Computed values

[ωB97X-D3(BJ)] gaseous Sn(CH3O)Cl: magnitude of the dipole moment = 1.77 D
[optB88-vdW//rev-vdW-DF2] conversion of the ring species cyclo[C(CH2CH3)CH2CH2CHCHCH]* to cyclo[C(CH2CH3)CH2CHCHCHCH]* with release of H* onto Ru(0001) (remark: the same calculation in rev-vdW-DF2 missed its lab check): Ea from the adsorbed reactant = 0.08 eV, transition-state level on the energy profile, with the gas-phase reactant as zero = -2.26 eV
[r2SCAN+rVV10] amorphous hydrogenated silicon carbonitride (a-SiCN:H) containing 39 at.% hydrogen (Si36N22C28H54 model), reaction Si-C + H2 → Si-H + H-C of one molecule with one Si-C bond, at one 1.85 Å bond picked as typical, with the attacked Si bonded to 1 H, 1 N and 2 C, and the leaving C to 1 H and 3 Si at angles of 106°, 110° and 116° to the bond, before the molecule comes (remark: the glass is a bond-switching model): net charge on the attacked Si by Bader partitioning = 2.83 e, net atomic charge of the leaving C from Bader analysis = -2.12 e
[PBEsol on r2SCAN+rVV10 geometries] a free-standing (-101) film of 8 cation layers cut from monoclinic (P21/c) Hf0.5Zr0.5O2, Hf and Zr in alternate planes, with 3 NH3 taken up on each face per 35 Å² cell (remark: not checked against measurements): surface energy γ (mean of both faces, relative to the crystal and free NH3 at 0 K) = 0.2 J m-2, formation energy relative to monoclinic P21/c bulk and gas-phase NH3 at 0 K = 51.7 meV per cation, integral adsorption energy per NH3, starting from the uncovered film (negative for exothermic uptake) = -0.885 eV
[PBE0-D3(BJ)//ωB97X-D3(BJ)] gas-phase dissociative electron attachment e⁻ + Co(tBu-dad) → Co + tBu-dad⁻, tBu-dad: 1,4-di-tert-butyl-1,4-diazabutadiene (remark: not checked against measurements; a ground state's spin is unsure): thermodynamic energy threshold E_thr at 0 K = 1.81 eV
[LAK on r2SCAN geometries] amorphous InGaZnO4 of low density (4.75 g/cm³), Zn atom (bonded to 4 O; 4.00 Å from the defect) at interstitial H (charge -1; as a hydroxyl; nearest metals Zn at 2.5 Å, Zn at 2.5 Å, Zn at 3.2 Å, Ga at 3.6 Å and In at 3.6 Å) (remark: such values missed their lab check; a learned potential made the glass; metals trap two of the electrons, and in HSE06 such forms are almost never as stable as charge +1): ⁶⁷Zn quadrupole coupling C_Q (eQV_zz/h) = 26.0 MHz
[rev-vdW-DF2] the reaction CH3C(CH2)CH2* → CH3C(CH)CH2* + H* on Mo(321) (remark: this method missed its lab check): Ea from the adsorbed reactant = 0.84 eV
[PBEsol ΔSCF on r2SCAN+rVV10 geometries] α-cristobalite SiO2(101) with 4.9 single silanols per nm², O atom (in C10H11HfO; bonded to H and Hf; accepting an H bond from O, donating an H bond to O) of the adsorbed product of the step O-Hf(C5H5)2Cl* + H2O → O-Hf(C5H5)2(OH)* + HCl (earlier: HfCp2Cl2 binds at O-H and loses Cl as HCl), coverage 0.61 per nm² (remark: its lab check passed, but had no case like this; the product may have lower forms): O 1s XPS binding energy referred to the vacuum level of the surface before adsorption and calibrated to a single measured peak = 536.92 eV, O 1s relative binding energy (substrate line set to zero) = -1.02 eV
[HSE06 on r2SCAN geometries] non-crystalline Ga-Zn oxide of metal composition Ga:Zn = 5:1, O atom (bonded to 3 Ga; 3.16 Å from the defect) (the higher in coupling of 2 such) at interstitial H (charge +1; as a hydroxyl; nearest metals Ga at 2.5 Å, Ga at 2.5 Å, Zn at 2.6 Å, Zn at 2.9 Å and Ga at 3.1 Å) (remark: such values missed their lab check; a learned potential made the glass): ¹⁷O quadrupolar coupling constant C_Q = 4.59 MHz
[GGA-PBEsol] substitutional P at the Al site of the Σ5 (310)[001] symmetric tilt grain boundary in CsCl-type NiAl, solute coverage of one atom per 0.78 nm² (remark: not checked against measurements): segregation energy at the most stable site, relative to a substitutional site in bulk NiAl (negative = favorable segregation) = -0.72 eV
[r2SCAN+rVV10] HF adsorbed on bare Ge(100), with buckled dimers (p(2×2)), coverage 0.78 per nm², intact: net charge of the adsorbed species by Bader partitioning = -0.05 e, vacuum level shift ΔE_vac due to adsorption = 0.07 eV
[DFT-LDA] Sr-doped polar orthorhombic HfO2 (Pca2₁) with Sr on 3.12% of cation sites and charge-compensating vacancies on 1.56% of O sites, (001) thin film, in-plane biaxial strain -3%, one Hf31SrO63 quasirandom supercell, homogeneous ferroelectric switching with the path passing through the tetragonal polymorph (remark: not checked against measurements): barrier height for polarization switching = 64.0 meV per formula unit, reaction energy of polarization switching, E_final − E_initial, without dopant rearrangement = 38.1 meV per formula unit, Ps along c (ΔP/2) = 58.2 μC/cm2
[ωB97M-V//r2SCAN+rVV10 with a CCSD(T) cluster correction] Si0.5Ge0.5(100)-(2×1) with one H per dimer atom, etch step (*Ge)(*GeH)(*Si)SiH + H2O(g) + H2O(g) → (*Ge)(*GeH)(*Si)Si(OH) + H2(g) + H2O(g) (H2O replacing H, with a second H2O as the proton's relay), 1.22 nm² cell, Si site starting with bonds of 1.49 Å to H, 2.36 Å to another Si, and 2.40 and 2.45 Å to Ge (remark: r2SCAN+rVV10 missed its lab check on barriers; one random arrangement of the alloy): E(TS) − E(adsorbed state) = 1.53 eV, ETS relative to the separated reactants = 0.89 eV, energy barrier of the back reaction from the adsorbed products = 1.95 eV, effective barrier including desorption, defined as the largest rise from any state to a later state = 1.53 eV
[GGA-PBEsol] C11b WSi2(110) / 4 atomic planes of rock-salt TiN(001) / C11b WSi2(110) junction, bottom-to-top order, 6:12:6 commensurate interface supercell (surface cells per layer), max. strain 2.3%, layer-to-layer twist of close-packed rows 3°, then 3° (remark: the same calculation in r2SCAN missed its lab check; an idealized interface): work of adhesion, TiN and upper WSi2 = 1.54 J m-2
[rev-vdW-DF2] bond-breaking step that turns adsorbed CH3C(C)CH3 into adsorbed CH3C(C)CH2 plus hydrogen adatom on Al/Co-terminated CoAl(110) (remark: not checked against measurements): reaction energy at infinite separation of the adsorbed species = -0.07 eV
[PBE0-D3(BJ)//ωB97X-D3(BJ)] gaseous GaH2(NiPr2), name: (diisopropylamido)dihydridogallium: vertical ionisation energy (VIE) = 7.77 eV
[RPBE ΔSCF on r2SCAN+rVV10 geometries] bare TiN (100) substrate, C atom (in C3H7Cl2Si; bonded to 2 H, C and Si) of reacted Si(nPr)Cl3 (split into C3H7Cl2Si (on Ti) and Cl (on Ti)), adsorption density 0.86 nm⁻² (remark: its lab check passed, but had no case like this; other products may be lower; the hole is probably overscreened in this small cell; a charge-transfer final state, so the main line may lie higher): C 1s core-level binding energy (CLBE, Fermi-level reference, aligned to one measured peak) = 284.54 eV
[transition-state theory on rev-vdW-DF2//r2SCAN+rVV10] clean Cu(111), reaction CoCp2 → Co(C5H5)* + C5H5* (CoCp2 = bis(cyclopentadienyl)cobalt) at a full inhibitor layer of butanethiol (bound by BuSH → C4H9S* + ½ H2; 6.1 per nm²), less one molecule per cell,, at a gas pressure of 10 Pa, in a 1.48 nm² simulation cell (remark: not checked against measurements; a surface atom is drawn up, over an unknown barrier; from a constrained structure, not a true saddle; with estimated vibrations): decadic logarithm of the rate coefficient in s⁻¹ for reaction out of the adsorbed state at 250 °C = -25.0
[r2SCAN+rVV10] SiH3(NiPr2) adsorbate on OH/NH-terminated β-Si3N4(0001) (6.0 OH nm⁻², 6.0 NH nm⁻²), molecular adsorption, coverage 0.67 nm⁻² (remark: the surface is metastable, as it has a lower form): E_def(surface) = 0.25 eV, adsorbate distortion energy = 0.07 eV, interaction energy between the distorted adsorbate and distorted surface = -1.09 eV, nonlocal dispersion contribution to the adsorption energy = -0.44 eV
[r2SCAN+rVV10] Sr-substituted Pbca ZrO2 (antipolar orthorhombic), Sr/(all cations) = 3.12%, compensating O vacancy site fraction = 1.56%, in-plane lattice fixed to the polar phase's (111) plane at 0% biaxial strain, most stable orientation of this phase, one Zr31SrO63 special quasirandom structure: average volume per cation = 34.07 Å^3, average biaxial film stress σf (compressive negative) = 1.1 GPa
[rev-vdW-DF2] Mo((CH3)3CN) adsorbate on Mo3Si(110) with Si termination (remark: this method missed its lab check): formation energy w.r.t. Mo(s) + CH4(g) + NH3(g) + H2(g) = 2.57 eV
[ωB97M-V//ωB97X-D3(BJ)] process PbI2(g) + e⁻ → PbI(g) + I⁺(g) + 2e⁻ (remark: not checked against measurements): thermodynamic energy threshold E_thr at 0 K = 12.49 eV
[B3LYP-D4/C-PCM] the transition state in the aqueous cleavage of the Ti-N bond of Ti(NH2)3-NHTi(NH2)3 (a cluster model of a nitrogen-rich nitride of Ti) by HO2⁻ (keeping its O-O bond), 3 further explicit waters, etchant at 1 mol/L, direct path with no adduct; at this point: Ti-O forms and Ti-N breaks: distance between the central Ti and the leaving N = 2.826 Å, magnitude of the imaginary vibrational frequency = 144 cm-1, bond-forming Ti–O distance = 1.980 Å, ∠(incoming group···central atom–leaving group) = 69 degrees
[r2SCAN+rVV10] amorphous HfO2 with 6.7 OH per nm², reaction O-H* + HfCp(OMe)3 → O-Hf(OMe)3* + CpH (HfCp(OMe)3 = (cyclopentadienyl)trimethoxohafnium) at a full inhibitor layer of bis(dimethylamino)dimethylsilane (bound by SiMe2(NMe2)2 + H* → SiC4H12N* + C2H7N; 1.7 per nm²), less one molecule per cell,, 1.19 nm² cell (remark: one patch of a glass that a learned potential made): net Bader charge of the reacting O atom at the TS = -1.30 e, net Bader charge of the reacting H atom at the TS = 0.40 e, net Bader charge of the reacting Hf atom at the TS = 2.66 e, net Bader charge of the reacting C atom at the TS = -0.18 e
[B2GP-PLYP-D3(BJ)//ωB97X-D3(BJ)] the gas-phase dissociative ionization e⁻ + TiH2Cl → TiHCl + H⁺ + 2 e⁻ (remark: not checked against measurements): thermodynamic energy threshold E_thr at 0 K = 16.02 eV
[binary-encounter-Bethe (BEB) theory on Hartree-Fock orbitals with an ωB97M-V threshold] gaseous BClI2, name: chlorodiiodoborane (remark: not checked against measurements): total electron-impact ionization cross section at 10 eV = 0.0950 Å², total electron-impact ionization cross section at 12 eV = 1.12 Å², total electron-impact ionization cross section at 15 eV = 3.50 Å², total electron-impact ionization cross section at 20 eV = 7.32 Å², total electron-impact ionization cross section at 30 eV = 11.7 Å², total electron-impact ionization cross section at 50 eV = 14.5 Å²
[r2SCAN+rVV10//rev-vdW-DF2] solid Hf(C5H4SiMe3)(C7H7) (C5H4SiMe3 has SMILES C[Si](C)(C)c1cc[cH-]c1, C7H7 has SMILES C1=CC=C[CH-]C=C1), molecular crystal, sp. gr. P21/c, Z(primitive) = 4, assumed isotypic with the Zr analogue (remark: the same calculation in rev-vdW-DF2 missed its lab check on differences between like compounds): sublimation energy excluding zero-point and thermal contributions = 122.0 kJ/mol, latent heat of sublimation at 298 K = 116.4 kJ/mol
[r2SCAN+rVV10] amorphous Al2O3 with 7.2 OH/nm², reaction O-H* + Mo(PhEt)2 → O-Mo(PhEt)(PhEt·H)* (Mo(PhEt)2 = bis(ethylbenzene)molybdenum) at a full inhibitor layer of bis(dimethylamino)dimethylsilane (bound by SiMe2(NMe2)2 + H* → SiC4H12N* + C2H7N; 1.8 per nm²), less one molecule per cell,, surface cell area 1.11 nm² (remark: not checked against measurements; an unconfirmed saddle; crowded by its periodic images; one patch of a glass that a learned potential made; the slab has a lower form): surface reaction barrier starting from the adsorbed state = 1.72 eV
[GGA-PBEsol] anatase-phase TiO2, (100)-oriented film under 0% biaxial strain, space group I41/amd, axes of the ideal anatase cell (remark: not checked against measurements): lattice constant a = 3.770 Å, b = 3.770 Å, cell length c = 9.553 Å, formula unit volume Vfu = 33.94 Å^3
[B2GP-PLYP-D3(BJ)//ωB97X-D3(BJ)] electron-impact dissociative attachment of WHF5 gas forming WF5 and H⁻ (remark: not checked against measurements): thermodynamic energy threshold E_thr at 0 K = 1.44 eV
[r²SCAN] Rh in Fm-3m, Al-O pair (Al on Rh's site and interstitial O), 108-site supercell (remark: not checked against measurements; the interaction reaches far, so further shells and periodic images may matter): E_bind for the most energetically favourable geometry found (positive if bound) = 0.856 eV
[ωB97X-D3(BJ)] gaseous Mo(OSi(OSiH3)3)F5: magnitude of the dipole moment = 3.52 D